Computed values

r2SCAN+rVV10, harmonic predicts that HfTi₂B₆ (space group P6/mmm) (element: Hf) has a root-mean-square displacement of Hf along one axis at 298 K by r2SCAN of 0.041 Å.